First-principles data

Crystal	System	Method	Remark	Result
a shorted capacitor of wurtzite Al0.67Sc0.33N (0001) between Pt(111) electrodes	8 cation planes thick, ordered alloy with zigzag chains of the rarer cation, fcc Pt strained to fit the film, abrupt single-domain model, with Si in place of all the outermost cations at its top interface, at the top electrode	RPBE on r²SCAN+rVV10 geometries	the same calculation in r2SCAN+rVV10 missed its lab check; an electrode reconstructed; includes any change in the interface's bonding	electron barrier with polarization pointing away from the electrode minus that with it pointing toward the electrode -0.64 eV
a shorted capacitor of polar (Pca21) Hf0.5Zr0.5O2 (111) between Ru(0001) electrodes	6 cation planes thick, ordered alloy, hcp Ru strained to fit the film, abrupt single-domain model, polarization counted from cubic fluorite, with 1/2 N added for each outermost cation at its top interface, at the bottom electrode	TASK on r²SCAN+rVV10 geometries	the same calculation in r2SCAN+rVV10 missed its lab check; includes any change in the interface's bonding	electron barrier with polarization pointing away from the electrode minus that with it pointing toward the electrode -0.17 eV
w-Al0.67Sc0.33N(0001) capacitor (Al(111) electrodes, shorted, V = 0)	8 cation planes thick, ordered alloy with zigzag chains of the rarer cation, fcc Al strained to fit the film, abrupt single-domain model, with 1 N added for each outermost cation at its top interface, at the top electrode	LDA on r²SCAN+rVV10 geometries	the same calculation in r2SCAN+rVV10 missed its lab check; an electrode reconstructed; a band edge is near the Fermi level in r2SCAN+rVV10, so carriers may spill into the film; includes any change in the interface's bonding	electron barrier with polarization pointing away from the electrode minus that with it pointing toward the electrode 1.27 eV
short-circuited W(110)/Hf0.5Zr0.5O2(001)/W(110) capacitor with a polar Pca2_1 film	8 cation planes thick, ordered alloy, bcc W strained to fit the film, abrupt single-domain model, polarization counted from cubic fluorite, with 1 O added for each outermost cation at its top interface, at the bottom electrode	PBEsol on r²SCAN+rVV10 geometries	the same calculation in r2SCAN+rVV10 missed its lab check; includes any change in the interface's bonding	electron barrier with polarization pointing away from the electrode minus that with it pointing toward the electrode -0.38 eV
capacitor at V = 0 (film: wurtzite GaN (0001), both electrodes: TiN (111) with N termination)	single-domain slab with 8 cation planes, TiN in the NaCl structure strained to fit it, atomically abrupt interfaces	r²SCAN+rVV10	this method missed its lab check; the electrode is strained by up to 6.6%; an electrode reconstructed; sensitive to the k-mesh; includes any change in the interface's bonding	electron barrier with polarization pointing away from the electrode minus that with it pointing toward the electrode 0.10 eV; change in electron barrier height on polarisation reversal (away from the electrode minus towards it, rescaled to a thick film) 0.10 eV; screening length λ_eff 0.003 Å
a shorted capacitor of polar (Pca21) Hf0.5Zr0.5O2 (001) between Mo(001) electrodes	8 cation planes thick, ordered alloy, bcc Mo strained to fit the film, abrupt single-domain model, polarization counted from cubic fluorite	RPBE on r²SCAN+rVV10 geometries	the same calculation in r2SCAN+rVV10 missed its lab check; the electrode is strained by up to 5.6%; includes any change in the interface's bonding	electron barrier with polarization pointing away from the electrode minus that with it pointing toward the electrode -0.26 eV
a shorted capacitor of polar (Pca21) Hf0.5Zr0.5O2 (001) between Ti-ended TiN(111) electrodes	8 cation planes thick, ordered alloy, rock-salt TiN strained to fit the film, abrupt single-domain model, polarization counted from cubic fluorite, with Ti in place of all the outermost cations at its top interface, at the top electrode	LDA on r²SCAN+rVV10 geometries	the same calculation in r2SCAN+rVV10 missed its lab check; sensitive to spin; includes any change in the interface's bonding	electron barrier with polarization pointing away from the electrode minus that with it pointing toward the electrode 0.53 eV
w-Zn0.67Mg0.33O(0001) capacitor (Ir(111) electrodes, shorted, V = 0)	8 cation layers thick, ordered alloy with minority cations in zigzag chains, fcc Ir strained to match the film, abrupt interfaces, single domain	r²SCAN+rVV10	this method missed its lab check; a band edge is near the Fermi level in r2SCAN+rVV10, so carriers may spill into the film; includes any change in the interface's bonding	electron barrier with polarization pointing away from the electrode minus that with it pointing toward the electrode -0.92 eV; change in electron barrier height on polarisation reversal (away from the electrode minus towards it, rescaled to a thick film) -0.88 eV; screening length λ_eff -0.047 Å